Calculated properties

a free-standing (001) film of 6 cation layers cut from polar orthorhombic (Pca21) Hf0.5Zr0.5O2, polar axis c, Hf and Zr in alternate planes, bare, faces named by its polarization as cut | r2SCAN+rVV10 (remark: not checked against measurements; the film left that phase as it relaxed, and what it became depends on the search) | cation interlayer distance d_1,2, counted from the positive polar face: 2.720 Å | cation interlayer distance d_2,3, counted from the positive polar face: 2.635 Å | cation interlayer distance d_3,4, counted from the positive polar face: 2.649 Å | cation interlayer distance d_4,5, counted from the positive polar face: 2.653 Å | cation interlayer distance d_5,6, counted from the positive polar face: 2.659 Å
a free-standing (101) film of 5 cation layers cut from tetragonal (P42/nmc) HfO2, indexed on a 3.6 × 3.6 × 5.2 Å cell, with 4 × (O replaced by NH) on each face per 45 Å² cell | r2SCAN+rVV10 (remark: not checked against measurements; it may have no barrier to the lower form; only metastable) | vertical distance from cation layer 1 to cation layer 2, counted from the surface and averaged over the upper and lower faces: 2.896 Å | vertical distance from cation layer 2 to cation layer 3, counted from the surface and averaged over the upper and lower faces: 2.924 Å
nonpolar o-phase (Pbcn) ZrO2 (111) film with 5 layers of metal ions and vacuum on both sides, orientation given for a 5.0 × 5.6 × 5.2 Å bulk cell, each surface carrying 1 adsorbed HF per 48 Å² | r2SCAN+rVV10 (remark: not checked against measurements; the Pbcn crystal isn't quite a minimum; it may have no barrier to the lower form; only metastable) | vertical distance from cation layer 1 to cation layer 2, counted from the surface and averaged over the upper and lower faces: 3.045 Å | vertical distance from cation layer 2 to cation layer 3, counted from the surface and averaged over the upper and lower faces: 3.061 Å